Calculated properties

| formula | case | functional | remark | result |
|---|---|---|---|---|
| single Ga atom on freestanding pristine monolayer 1T-SnS$_{2}$ | - | r2SCAN+rVV10 | not checked against measurements | ΔE‡ for passage through the sheet from the most stable site 3.64 eV |
| InGaZnO$_{4}$ quenched into the amorphous state at 3 K ps⁻¹ | Ga atom (neighbours O at 1.84, 1.87 and 1.89 Å; H at 1.52 Å; nearest metal Zn at 2.97 Å; 1.52 Å from the defect) at an O vacancy holding one H (charge -1; as H on metal; the missing O was bonded to 1 In, 1 Ga and 2 Zn; nearest metals Ga at 1.2 Å, Ga at 1.7 Å, Ga at 2.8 Å, Zn at 3.0 Å and In at 3.3 Å) | HSE06 ΔSCF on r2SCAN geometries | not checked against measurements; a learned potential made the glass; it may ionize in a larger cell; metals trap two of the electrons, and in HSE06 such forms are almost never as stable as charge +1; without the cell's charged background, about 0.2 eV higher per unit of positive charge | ΔBE(Ga 2p) relative to the Ga mean in the defect-free film 0.04 eV |
| gas-phase addition pathway from MoO$_{2}$F$_{2}$ + HI to MoO(OH)F$_{2}$I | - | CCSD(T)//ωB97X-D3(BJ) | not checked against measurements | enthalpy of reaction at 298 K -11.4 kJ mol⁻¹ |
| an As dangling bond (backed by one Al, one Ga and one In) near the interface of Al2O3 on As-terminated In0.5Ga0.5As(001) | 1.0 Å into the In0.5Ga0.5As from interface 2, the lower As-terminated (001) face of In0.5Ga0.5As against Al2O3, total charge 0, reaction: As-H + H2O → As-OH + H2 | HSE06 | one path at one site in one model; an end point may not be fully relaxed; the path dips below its start; not checked against measurements | initial state (IS) energy with the noninteracting neutral passivated defect and H$_{2}$O gas molecule as the reference 0.04 eV |